HSE06 on r2SCAN geometries run on amorphous In-Ga oxide (In:Ga = 1:2), H atom (neighbours Ga at 1.63 Å (which has 4 O), In at 2.03 Å (4 O); nearest O at 2.55 and 2.55 Å) at an O vacancy holding one H (charge 0; as H on metal; the missing O was bonded to 1 In and 2 Ga; nearest metals Ga at 1.8 Å, In at 2.2 Å, Ga at 2.3 Å, Ga at 3.3 Å and Ga at 3.7 Å) (remark: not checked against measurements; a learned potential made the glass; this form is never the stable one in HSE06) finished: isotropic part of the ¹H hyperfine tensor = 16.8 MHz, ¹H A-tensor principal value (smallest by absolute value) = 14.1 MHz, principal hyperfine parameter Aii of ¹H (second largest in magnitude) = 15.2 MHz, largest-magnitude eigenvalue of the ¹H hyperfine matrix = 21.1 MHz
r2SCAN run on amorphous In-Ga-Zn oxide (In:Ga:Zn = 1:3:2), H atom (neighbours In at 1.80 Å (which has 4 O), Zn at 2.13 Å (4 O); nearest O at 2.49 and 2.62 Å) at an O vacancy with one H 2.4 Å away (charge 0; as H on metal; the missing O was bonded to 2 In, 1 Ga and 1 Zn; the metals nearest to the vacant site are In at 2.0 Å, In at 2.1 Å, Ga at 2.2 Å, Zn at 2.5 Å and Zn at 3.6 Å) (remark: not checked against measurements; a learned potential made the glass; this form is never the stable one in HSE06) finished: isotropic part of the ¹H hyperfine tensor = 31.4 MHz, ¹H A-tensor principal value (smallest by absolute value) = 28.5 MHz, principal hyperfine parameter Aii of ¹H (second largest in magnitude) = 29.2 MHz, largest-magnitude eigenvalue of the ¹H hyperfine matrix = 36.6 MHz